Computed values

DFT-r2SCAN run on ordered Sn0.5Ge0.5 (space group P63mc) finished: energy relative to the Imm2 structure = -26.09 meV/atom
DFT-r2SCAN run on 3C-SiC (space group F-43m) (remark: doubtful: it includes the strain energy of another functional's geometry) finished: energy relative to the Imm2 structure = -696.6 meV/atom